formula & space group & theory & result \\
\hline
Ca$_{2}$LaCBi & P4/mmm & r2SCAN+rVV10 & ε$_{2}$ at 0.5 eV excluding the intraband (Drude) term 2.3; ε$_{2}$ at 0.75 eV excluding the intraband (Drude) term 4.9; ε$_{2}$ at 1 eV excluding the intraband (Drude) term 7.3; ε$_{2}$ at 1.25 eV excluding the intraband (Drude) term 7.3; ε$_{2}$ at 1.5 eV excluding the intraband (Drude) term 6.3; ε$_{2}$ at 2 eV excluding the intraband (Drude) term 7.6 \\
BaRuGe & P4/nmm & r2SCAN+rVV10 & ε$_{2}$ at 3 eV excluding the intraband (Drude) term 9.7; ε$_{2}$ at 5 eV excluding the intraband (Drude) term 7.4 \\
AgBi2TeO8 & C2/m & r2SCAN & ε$_{2}$ at 3 eV excluding the intraband (Drude) term 2.8; ε$_{2}$ at 5 eV excluding the intraband (Drude) term 3.0 \\
MgIrGa$_{4}$ & C2/m & r2SCAN & ε$_{2}$ at 0.5 eV excluding the intraband (Drude) term 58; ε$_{2}$ at 0.75 eV excluding the intraband (Drude) term 37; ε$_{2}$ at 1 eV excluding the intraband (Drude) term 34; ε$_{2}$ at 1.25 eV excluding the intraband (Drude) term 29; ε$_{2}$ at 1.5 eV excluding the intraband (Drude) term 26; ε$_{2}$ at 2 eV excluding the intraband (Drude) term 23 \\